First-principles data

We ran DFT (LDA) on Fe3Co4Pt3 in P3m1 and found that its electronic DOS in a window of about ±0.2 eV centered on the Fermi energy is 1.176 states/eV per atom, its spin polarization near the Fermi level is -51.39 % and its largest single-site spin moment (m_max) is 2.582 μ_B. When monoclinic Li₂GeO₃ in Cc is calculated with SevenNet-l3i5 (machine-learned potential) (remark: without LO-TO splitting), the highest phonon wavenumber at q = 0 (without LO–TO splitting) is 749 1/cm. When triclinic Sb₄Te₄Se₃S in P1 (uniaxial [010] strain of -3%, laterally clamped) is calculated with DFT (PBEsol), the average nearest-neighbor distance ⟨d_NN⟩ is 2.670 Å, the minimum first-shell coordination distance d_min of Se is 2.607 Å and the distance from Se to its farthest first-shell neighbor is 2.896 Å. We ran DFT (PBEsol) on BaLaFeRuO6 in I-4 and found that its electronic DOS in a window of about ±0.4 eV centered on the Fermi energy is 0.649 states/eV per atom, its spin polarization near the Fermi level is 11.04 % and its largest single-site spin moment (m_max) is 3.460 μ_B.